BeSc2S4 in Fd-3m by r2SCAN+rVV10 → magnetization M 0.00 Bohr magnetons per atom
RbBaBi in P4/nmm by DFT (r2SCAN) → magnetization M 0.00 Bohr magnetons per atom